First-principles data

When an As vacancy near the Al2O3/cation-terminated In0.5Ga0.5As(001) interface (7.9 Å into the In0.5Ga0.5As from interface 2, the lower cation-terminated (001) face of In0.5Ga0.5As against Al2O3, at a site bonded to 2 Ga + 2 In) is calculated with TASK (remark: one site in one model; one charge is only metastable; includes a wider rearrangement of the stack; the same calculation in HSE06 missed its lab check), the thermodynamic charge transition level ε(-1/-2) referenced to the In0.5Ga0.5As valence band maximum is 1.03 eV.